Calculated properties

When the reaction SiH2CH3* → SiH2* + CH3* (decomposition of an adsorbed fragment; the group's CH3 moves to a surface Si atom that is two bonds from its site, and its Si atom bonds to a surface Si atom that is bonded to its site) at two neighbouring rebonded atoms at a step's foot (Si-SiH2CH3 and Si-H) on otherwise clean Si(001)-2×1 with rebonded SB steps (4.73 nm² cell) is calculated with transition-state theory on RPBE//r2SCAN+rVV10 (remark: r2SCAN+rVV10 missed its lab check on barriers; a bare dimer is flat rather than buckled in some state; its electronic state is in doubt; the steps were kept buckled, though a level form with spins is lower in some methods), the log10 of the rate constant of crossing the barrier in s⁻¹ (400 °C) is 3.0, the log10 of the rate constant of crossing the barrier in s⁻¹ (600 °C) is 5.0, the log10 of the rate constant of crossing the barrier in s⁻¹ (800 °C) is 6.3 and the log10 of the rate constant of crossing the barrier in s⁻¹ (1000 °C) is 7.1.
When the reaction N-Zr(C5H5)(NH2)2* + NH3 → N-Zr(NH2)3* + CpH (co-reactant's ligand exchange; following N-H* + ZrCp(NMe2)3 → N-Zr(C5H5)(NMe2)2* + HNMe2 and then N-Zr(C5H5)(NMe2)2* + NH3 → N-Zr(C5H5)(NH2)(NMe2)* + HNMe2 and then N-Zr(C5H5)(NH2)(NMe2)* + NH3 → N-Zr(C5H5)(NH2)2* + HNMe2; the grafted Zr is bonded to one NH of the surface) on β-Si<sub>3</sub>N<sub>4</sub>(0001) terminated with 6.0 NH<sub>2</sub> and 6.0 NH groups per nm² (1.50 nm² cell) is calculated with transition-state theory on HSE06-D3(BJ)//r2SCAN+rVV10 with a ωB97M-V cluster correction (remark: r2SCAN+rVV10 missed its lab check on barriers; a higher saddle may lie on the way), the log10 of the rate constant of crossing the barrier in s⁻¹ (from the adsorbed state, 300 °C) is -4.0 and the log10 of the rate constant of crossing the barrier in s⁻¹ (from the adsorbed state, 400 °C) is -1.3.
When the reaction O-SiMe2(OMe)* + H2O → O-SiMe2(OH)* + MeOH (co-reactant's ligand exchange; following O-H* + SiMe2(OMe)2 → O-SiMe2(OMe)* + MeOH; the grafted Si is bonded to one O of the surface) on α-cristobalite SiO2(101) with 4.9 single silanols per nm² (1.63 nm² cell) is calculated with transition-state theory on HSE06-D3(BJ)//r2SCAN+rVV10 with a ωB97M-V cluster correction (remark: r2SCAN+rVV10 missed its lab check on barriers; a higher saddle may lie on the way), the log10 of the rate constant of crossing the barrier in s⁻¹ (from the adsorbed state, 300 °C) is -0.5 and the log10 of the rate constant of crossing the barrier in s⁻¹ (from the adsorbed state, 400 °C) is 1.3.
When the reaction F* + H* → HF(g) (recombinative desorption) at neighbouring atoms of two dimers in one row (Ge-F and Ge-H) on otherwise hydrogen-terminated Ge(001) 2x1 surface (2.56 nm² cell) is calculated with transition-state theory on HSE06-D3(BJ)//r2SCAN+rVV10 with a ωB97M-V cluster correction (remark: r2SCAN+rVV10 missed its lab check on barriers; the products lie above the transition state), the log10 of the rate constant of crossing the barrier in s⁻¹ (300 °C) is -4.6, the log10 of the rate constant of crossing the barrier in s⁻¹ (400 °C) is -2.0 and the log10 of the rate constant of crossing the barrier in s⁻¹ (500 °C) is 0.0.
We ran transition-state theory on r2SCAN+rVV10 on the reaction OH* + NH3 → NH2* + H2O (surface group's replacement) on OH-covered wurtzite ZnO(0001) with 5.6 bridging OH groups per nm² (1.08 nm² cell) (remark: not checked against measurements; the polar slab has an unscreened field; the product isn't quite the equation's; the products lie above the transition state) and found that its log10 of the rate constant of crossing the barrier in s⁻¹ (from the adsorbed state, 100 °C) is 7.7, its log10 of the rate constant of crossing the barrier in s⁻¹ (from the adsorbed state, 200 °C) is 8.6, its log10 of the rate constant of crossing the barrier in s⁻¹ (from the adsorbed state, 300 °C) is 9.2 and its log10 of the rate constant of crossing the barrier in s⁻¹ (from the adsorbed state, 400 °C) is 9.6.
We ran transition-state theory on rev-vdW-DF2//r2SCAN+rVV10 on the reaction O-GaEt2* + H2O2 → O-GaEt(OEt)* + H2O (oxidant's insertion; following O-H* + GaEt3 → O-GaEt2* + C2H6; the grafted Ga is bonded to one O and one OH of the surface) on hydroxylated (010) surface of β-Ga<sub>2</sub>O<sub>3</sub> with terminal and bridging OH densities of 5.8 and 5.8 nm⁻², respectively (1.37 nm² cell) (remark: not checked against measurements; a higher saddle may lie on the way; a lower path may exist; a structure isn't fully relaxed; the barrier may be largely the molecule's release from another site) and found that its log10 of the rate constant of crossing the barrier in s⁻¹ (from the adsorbed state, 400 °C) is 5.8.
When the reaction O-H* + Si2Cl6 → O-Si(SiCl3)Cl2* + HCl (first ligand exchange; SiCl3 = trichlorosilyl) on AlN(10-10) with OH on every surface Al and H on every surface N, one per atom (0.93 nm² cell) is calculated with transition-state theory on ωB97M-V//r2SCAN+rVV10 (remark: r2SCAN+rVV10 missed its lab check on barriers; a barrierless path may exist; a lower path may exist), the log10 of the rate constant of crossing the barrier in s⁻¹ (from the adsorbed state, 300 °C) is 7.9 and the log10 of the rate constant of crossing the barrier in s⁻¹ (from the adsorbed state, 400 °C) is 8.5.
We ran transition-state theory on rev-vdW-DF2//r2SCAN+rVV10 on the reaction H2O → OH* + H* (dissociative adsorption) on bare Cu(100) (1.01 nm² cell) (remark: r2SCAN+rVV10 missed its lab check on barriers) and found that its log10 of the rate constant of crossing the barrier in s⁻¹ (from the adsorbed state, 300 °C) is 5.3 and its log10 of the rate constant of crossing the barrier in s⁻¹ (from the adsorbed state, 400 °C) is 6.2.
We ran transition-state theory on ωB97M-V//r2SCAN+rVV10 on the etch step (*Ge)(*GeH)(*Si)Si(OH) + HF(g) + HF(g) → (*Ge)(*GeH)(*Si)SiF + HF(g) + H2O(g) (HF replacing OH, with a second HF as the proton's relay) on Si0.5Ge0.5(100), with OH on each dimer's Si and H on its Ge, on alternate sides of the row (at a site where one Si atom starts bonded to O at 1.66, Si at 2.37, Ge at 2.39, Ge at 2.46 Å, 1.22 nm² cell) (remark: r2SCAN+rVV10 missed its lab check on barriers; one random arrangement of the alloy) and found that its log10 of the rate constant of crossing the barrier in s⁻¹ (from the adsorbed state, 25 °C) is -0.3, its log10 of the rate constant of crossing the barrier in s⁻¹ (from the adsorbed state, 250 °C) is 4.8 and its log10 of the rate constant of crossing the barrier in s⁻¹ (from the adsorbed state, 600 °C) is 7.4.
When the reaction Ti(NMe2)4 → Ti(NMe2)3* + NMe2* (dissociative adsorption) on Ni(111) clean surface (0.83 nm² cell) is calculated with transition-state theory on r2SCAN+rVV10 (remark: this method missed its lab check on barriers; crowded by its periodic images), the log10 of the rate constant of crossing the barrier in s⁻¹ (from the adsorbed state, 100 °C) is 5.1, the log10 of the rate constant of crossing the barrier in s⁻¹ (from the adsorbed state, 200 °C) is 6.8, the log10 of the rate constant of crossing the barrier in s⁻¹ (from the adsorbed state, 300 °C) is 7.9 and the log10 of the rate constant of crossing the barrier in s⁻¹ (from the adsorbed state, 400 °C) is 8.7.
We ran transition-state theory on RPBE//r2SCAN+rVV10 on the reaction N2H4 → NHNH2* + H* (dissociative adsorption) on bare InAs(110) (1.57 nm² cell) (remark: r2SCAN+rVV10 missed its lab check on barriers) and found that its log10 of the rate constant of crossing the barrier in s⁻¹ (from the adsorbed state, 400 °C) is -2.0.
We ran transition-state theory on r2SCAN+rVV10 on the reaction MeOH → OMe* + H* (dissociative adsorption) on clean (110) surface of InP (1.47 nm² cell) (remark: this method missed its lab check on barriers) and found that its log10 of the rate constant of crossing the barrier in s⁻¹ (from the adsorbed state, 400 °C) is 3.1.
When the ligand transfer O* + MoF6 → O-MoF5* + F*, which hands F to a top Ti atom (originally bonded to 5 O) on bare r-TiO<sub>2</sub>(110) (r = rutile) (1.15 nm² cell) is calculated with transition-state theory on rev-vdW-DF2//r2SCAN+rVV10 (remark: not checked against measurements; a barrierless path may exist; its electronic state is in doubt; sensitive to the slab's thickness), the log10 of the rate constant of crossing the barrier in s⁻¹ (from the adsorbed state, 150 °C) is 6.2, the log10 of the rate constant of crossing the barrier in s⁻¹ (from the adsorbed state, 250 °C) is 7.3 and the log10 of the rate constant of crossing the barrier in s⁻¹ (from the adsorbed state, 350 °C) is 8.0.
We ran transition-state theory on HSE06-D3(BJ)//r2SCAN+rVV10 on the reaction C2H5* + H* → C2H6(g) (recombinative desorption) at two neighbouring top atoms (In-C2H5 and In-H) on InN(0001) with co-adsorbed H on surrounding sites (H on three top atoms in four, 1.30 nm² cell) (remark: r2SCAN+rVV10 missed its lab check on barriers) and found that its log10 of the rate constant of crossing the barrier in s⁻¹ (400 °C) is -0.6, its log10 of the rate constant of crossing the barrier in s⁻¹ (550 °C) is 2.0 and its log10 of the rate constant of crossing the barrier in s⁻¹ (700 °C) is 3.7.
We ran transition-state theory on r2SCAN+rVV10 on the reaction O-H* + BMe3 → O-BMe2* + CH4 (first ligand exchange) on hydroxylated Al<sub>2</sub>O<sub>3</sub>(0001) of the α phase, with 15.3 bridging OH groups per nm² (1.37 nm² cell) (remark: this method missed its lab check on barriers) and found that its log10 of the rate constant of crossing the barrier in s⁻¹ (from the adsorbed state, 300 °C) is -1.7 and its log10 of the rate constant of crossing the barrier in s⁻¹ (from the adsorbed state, 400 °C) is 0.1.
We ran transition-state theory on ωB97M-V//r2SCAN+rVV10 on the reaction CH3* + H* → CH4(g) (recombinative desorption) at two bonded surface atoms (Ga-CH3 and Sb-H) on otherwise bare GaSb(110) (1.58 nm² cell) (remark: r2SCAN+rVV10 missed its lab check on barriers) and found that its log10 of the rate constant of crossing the barrier in s⁻¹ (400 °C) is 0.9, its log10 of the rate constant of crossing the barrier in s⁻¹ (550 °C) is 3.1 and its log10 of the rate constant of crossing the barrier in s⁻¹ (700 °C) is 4.6.
We ran transition-state theory on RPBE//r2SCAN+rVV10 on the reaction O-H* + O-La(iPrCp)2* → (O)2La(iPrCp)* + iPrCpH (later ligand exchange; following O-H* + La(iPrCp)3 → O-La(iPrCp)2* + iPrCpH; the grafted La is bonded to one O and two OH of the surface) on hydroxylated (0001) surface of hexagonal La<sub>2</sub>O<sub>3</sub> with 10.0 OH groups per nm² (1.20 nm² cell) (remark: r2SCAN+rVV10 missed its lab check on barriers) and found that its log10 of the rate constant of crossing the barrier in s⁻¹ (100 °C) is 2.5, its log10 of the rate constant of crossing the barrier in s⁻¹ (200 °C) is 4.6, its log10 of the rate constant of crossing the barrier in s⁻¹ (300 °C) is 6.0 and its log10 of the rate constant of crossing the barrier in s⁻¹ (400 °C) is 7.0.
When the reaction O-H* + WF6 → O-WF5* + HF (first ligand exchange) on GaAs(110) with OH on every surface Ga and H on every surface As, one per atom (1.35 nm² cell) is calculated with transition-state theory on r2SCAN+rVV10 (remark: this method missed its lab check on barriers), the log10 of the rate constant of crossing the barrier in s⁻¹ (from the adsorbed state, 400 °C) is 6.5.
When the reaction S-H* + TiCl4 → S-TiCl3* + HCl (first ligand exchange) on zinc-blende ZnS(110), with one H2S for each top Zn, a third of them split into SH and H (1.22 nm² cell) is calculated with transition-state theory on r2SCAN+rVV10 (remark: this method missed its lab check on barriers; the reference surface relaxed to a lower form), the log10 of the rate constant of crossing the barrier in s⁻¹ (from the adsorbed state, 300 °C) is 6.5 and the log10 of the rate constant of crossing the barrier in s⁻¹ (from the adsorbed state, 400 °C) is 7.4.
When the ligand transfer F* + Ga(NMe2)3 → NMe2* + GaF(NMe2)2, which hands NMe2 to a top Al atom (originally bonded to 4 F and 2 O) on amorphous AlOF (1.39 nm² cell) is calculated with transition-state theory on r2SCAN+rVV10 (remark: this method missed its lab check on barriers; a higher saddle may lie on the way; a lower path may exist; one site of one small amorphous model; the barrier may be largely the molecule's release from another site; the starting site has a lower form), the log10 of the rate constant of crossing the barrier in s⁻¹ (from the adsorbed state, 150 °C) is -29.1, the log10 of the rate constant of crossing the barrier in s⁻¹ (from the adsorbed state, 250 °C) is -21.3 and the log10 of the rate constant of crossing the barrier in s⁻¹ (from the adsorbed state, 350 °C) is -16.0.
When the reaction PH2C(CH3)3(g) → PHC(CH3)3* + H* (dissociative adsorption; PHC(CH3)3 goes to the Ga atom and H to the P atom) at the two atoms of one dimer (bare Ga and bare P) on clean GaP(001)-2×4 reconstruction with mixed dimers (2.36 nm² cell) is calculated with transition-state theory on HSE06-D3(BJ)//r2SCAN+rVV10 (remark: r2SCAN+rVV10 missed its lab check on barriers), the log10 of the rate constant of crossing the barrier in s⁻¹ (from the adsorbed state, 400 °C) is 5.2, the log10 of the rate constant of crossing the barrier in s⁻¹ (from the adsorbed state, 550 °C) is 6.7 and the log10 of the rate constant of crossing the barrier in s⁻¹ (from the adsorbed state, 700 °C) is 7.6.
We ran transition-state theory on rev-vdW-DF2//r2SCAN+rVV10 on the ligand transfer F* + BCl3 → Cl* + BFCl2, which hands Cl to a top Al atom (originally bonded to 5 F) on α-AlF3(11-20) (1.39 nm² cell) (remark: r2SCAN+rVV10 missed its lab check on barriers; a lower path may exist; the products lie above the transition state) and found that its log10 of the rate constant of crossing the barrier in s⁻¹ (from the adsorbed state, 150 °C) is 9.7, its log10 of the rate constant of crossing the barrier in s⁻¹ (from the adsorbed state, 250 °C) is 10.5 and its log10 of the rate constant of crossing the barrier in s⁻¹ (from the adsorbed state, 350 °C) is 11.0.
When the reaction O-InMe2* + O3 → O-InMe(CH2-OOOH)* (oxidant's insertion; following O-H* + InMe3 → O-InMe2* + CH4; the grafted In is bonded to one O and one OH of the surface) on hydroxylated bixbyite In<sub>2</sub>O<sub>3</sub>(111) with 3.4 bridging OH/nm² (1.78 nm² cell) is calculated with transition-state theory on HSE06-D3(BJ)//r2SCAN+rVV10 (remark: not checked against measurements; a higher saddle may lie on the way; a lower path may exist; one determinant describes ozone poorly), the log10 of the rate constant of crossing the barrier in s⁻¹ (from the adsorbed state, 300 °C) is 6.4 and the log10 of the rate constant of crossing the barrier in s⁻¹ (from the adsorbed state, 400 °C) is 7.5.
We ran transition-state theory on RPBE//r2SCAN+rVV10 on the etch step (*NH)2(*O)SiF + HF(g) → (*NH)2SiF2 + *OH (HF breaking the Si-O back bond) on amorphous Si<sub>2</sub>N<sub>2</sub>O surface with 1.7 NH<sub>2</sub>/nm², 3.4 OH/nm² and 3.4 NH/nm² (at the Si that starts bonded to F at 1.59, O at 1.64, N at 1.69 and N at 1.71 Å, whose 1.64 Å bond breaks, 1.18 nm² cell) (remark: r2SCAN+rVV10 missed its lab check on barriers; a higher saddle may lie on the way; its edge-sharing tetrahedra may be unusually reactive; one patch of a glass that a learned potential made; one site of one small amorphous model; the surface is metastable, as it has a lower form) and found that its log10 of the rate constant of crossing the barrier in s⁻¹ (from the adsorbed state, 25 °C) is -19.9, its log10 of the rate constant of crossing the barrier in s⁻¹ (from the adsorbed state, 250 °C) is -5.8 and its log10 of the rate constant of crossing the barrier in s⁻¹ (from the adsorbed state, 600 °C) is 1.8.